Simulation summary

Pb4ZnSe3Te2 (space group R-3m) by DFT (r2SCAN) (remark: doubtful) → effective mass of electrons 0.21 m0
Hf6Co4Cu5Au (space group Amm2), -0.8% uniaxial strain along [001] by AM05 → D(E) averaged from about 0.4 eV below to about 0.4 eV above EF 0.721 states/eV per atom
BaCaBi (space group P4/nmm), on the lattice of BaCaSb by PET-MAD-S 1.6 (machine-learned potential) → stiffness matrix element C44 15.95 GPa, ν (Hill average) 0.253, longitudinal acoustic velocity (polycrystalline average) 3.148 km/s, S-wave velocity of the polycrystalline material 1.812 km/s, ΘD (elastic) 179.7 K
ScSn2TaO6 (space group P4/mmm) by LAK (remark: doubtful: it includes the strain energy of another functional's geometry) → E_f -2.47 eV per atom
Cr3MnSe8 (space group R-3m), -4.5% biaxial strain in the (0001) plane, other dimensions held by rev-vdW-DF2 → average nearest-neighbor distance 2.438 Å, shortest Se–neighbor distance in the first coordination shell 2.434 Å, longest center-to-vertex distance in the Se coordination polyhedron 2.448 Å
ZnCu2Al2S6 (space group P1) by DFT (PBEsol) → cell volume per atom 19.2 Å3/atom
PbZrO3 (space group Amm2), +1.5% shear strain between [100] and [010] by DFT (r2SCAN) → effective mass of electrons 0.36 m0
Cs2NaRuC6N6 (space group Fm-3m) by DFT (PBEsol) → mass density 2.615 g/cc, average nearest-neighbor distance 1.653 Å, lattice parameter a 11.15 Å, mean distance d_avg of the 6 nearest atoms from the Na site 2.394 Å
Ru3Pt2PdNi6 (space group Pmm2) by DFT (r2SCAN) → D(E) averaged from about 0.4 eV below to about 0.4 eV above EF 1.573 states/eV per atom
NaCu2LaAs2 (space group P-3m1) by PET-OMAD-S (machine-learned potential) → Hill shear modulus 34.00 GPa, E_Hill 82.61 GPa, stiffness matrix element C11 143.7 GPa, stiffness matrix element C12 37.73 GPa, stiffness matrix element C13 23.06 GPa, stiffness matrix element C33 46.98 GPa
WRh3 (space group Pm-3m) by LAK → D(E) averaged from about 0.2 eV below to about 0.2 eV above EF 0.699 states/eV per atom, average vF 3.969 10⁵ m/s
Fe2Co9Pd (space group P3m1), -1% uniaxial strain along [0001] by DFT (PBEsol) → maximum local spin moment 2.514 Bohr magnetons, strain energy per atom 1.072 meV atom⁻¹, tension-positive uniaxial stress -3.452 GPa